DFT results

r2SCAN+rVV10 predicts that the silica(100) [P4<sub>1</sub>2<sub>1</sub>2]/ruthenium(10-11) interface (remark: an idealized interface; this method failed its lab check) has an inverse areal capacitance of the interface with ions free to relax of -1.8 m²/F and an interface contribution to EOT (relaxed ions) of -0.6 Å.

r2SCAN+rVV10 predicts that the tantalum pentoxide (100)/platinum(111) interface (remark: an idealized interface; this method failed its lab check) has an inverse areal capacitance of the interface with ions free to relax of -1.5 m²/F and an interface contribution to EOT (relaxed ions) of -0.5 Å.

r2SCAN+rVV10 predicts that the tellurium dioxide (101)/zirconium nitride (100) interface (remark: an idealized interface; this method failed its lab check) has an inverse areal capacitance of the interface with ions free to relax of -0.5 m²/F and an interface contribution to EOT (relaxed ions) of -0.2 Å.

r2SCAN+rVV10 predicts that P-3m1 La2O3(0001) on Im-3m Fe(111) (remark: an idealized interface; this method failed its lab check) has an inverse areal capacitance of the interface with ions free to relax of 0.4 m²/F and an interface contribution to EOT (relaxed ions) of 0.1 Å.